First-principles data

When monoclinic Rb3LaI6 [C2/m] is calculated with DFT-PBEsol, the formation energy per atom is -1.67 eV per atom.
When orthorhombic Hf2ZnGa [Amm2] is calculated with DFT-HSE06 (remark: doubtful: it includes the strain energy of another functional's geometry), the formation energy per atom is -0.37 eV per atom.
When InAlBP3 [Cm] is calculated with PET-MAD-S 1.6 (machine-learned potential), the formation energy per atom is -0.32 eV per atom.
When trigonal SrCdO2 [P3121] is calculated with WC, the formation energy per atom is -1.97 eV per atom.